First-principles data

According to r2SCAN+rVV10 with HSE06 band edges, rhombohedral Bi2Te3(0001) with a trigonal ZrSe2(0001) overlayer has a valence band offset ΔE_v (positive if lower in Bi2Te3) of -0.385 eV and a conduction band offset ΔE_c (positive if lower in Bi2Te3) of 0.199 eV.
According to r2SCAN+rVV10 with HSE06 band edges, P3121 BaZnO2(0001) on 4H SiC(10-10) has a valence band offset ΔE_v (positive if lower in SiC) of -1.54 eV and a conduction band offset ΔE_c (positive if lower in SiC) of -0.696 eV.
According to r2SCAN+rVV10 with HSE06 band edges, Fm-3m LiF(100) on I4/mcm SrS2(001), fit 3 has a valence band offset ΔE_v (positive if lower in SrS2) of -4.18 eV and a conduction band offset ΔE_c (positive if lower in SrS2) of 5.29 eV.
According to r2SCAN+rVV10 with HSE06 band edges, cubic CoAl2O4(110) with a cubic ZnSe(110) overlayer has a valence band offset ΔE_v (positive if lower in CoAl2O4) of 1.21 eV and a conduction band offset ΔE_c (positive if lower in CoAl2O4) of -1.54 eV.
According to r2SCAN+rVV10 with HSE06 band edges, cubic ZnSe(110) with a cubic SrTiO3(110) overlayer has a valence band offset ΔE_v (positive if lower in ZnSe) of -2.52 eV and a conduction band offset ΔE_c (positive if lower in ZnSe) of -1.53 eV.
According to r2SCAN+rVV10 with HSE06 band edges, tetragonal AlInP2(112) [zincblende (110)] with a cubic Li2S(110) overlayer, lattice match 4 has a valence band offset ΔE_v (positive if lower in AlInP2) of -1.32 eV and a conduction band offset ΔE_c (positive if lower in AlInP2) of 0.819 eV.
According to r2SCAN+rVV10 with HSE06 band edges, cubic GaP(100) with an olivine-type BeAl2O4(101) overlayer has a valence band offset ΔE_v (positive if lower in GaP) of -3.75 eV and a conduction band offset ΔE_c (positive if lower in GaP) of 2.44 eV.
According to r2SCAN+rVV10 with HSE06 band edges, trigonal SrSb2O6(10-12) with a hexagonal GaN(11-20) overlayer has a valence band offset ΔE_v (positive if lower in SrSb2O6) of 2.80 eV and a conduction band offset ΔE_c (positive if lower in SrSb2O6) of 1.14 eV.
According to r2SCAN+rVV10 with HSE06 band edges, orthorhombic RbO(001) with a cubic PbS(110) overlayer has a valence band offset ΔE_v (positive if lower in RbO) of -0.0645 eV and a conduction band offset ΔE_c (positive if lower in RbO) of -3.12 eV.